r2SCAN gives hexagonal Na6MnS4 (No. 186) a Mn 3d electron count per atom (filled states) of 5.4, an occupied Mn 3d band centre relative to the VBM of -2.17 eV, a S 3p electron count per atom (filled states) of 5.3 and an occupied S 3p band centre relative to the VBM of -1.93 eV.
r2SCAN+U shifted to the HSE06 gap predicts that monoclinic Yb2CoRhO6 (No. 12) has a n (λ = 589 nm, E at 4° to c) of 2.80, a refractive index nb at 589 nm of 3.22 and a refractive index at 589 nm nearly parallel to a* of 3.23.
r2SCAN+rVV10 gives triclinic C10H9F2N3O (No. 2) an energy separation ΔE to the next valence band of 0.08 eV.
r2SCAN predicts that tetragonal Ba2Pt4Ga3Al (No. 115) has a CIELAB lightness L* of 81, an a* coordinate in CIELAB color space of 2, a b* (CIELAB color) of 11 and a chroma C* of 11.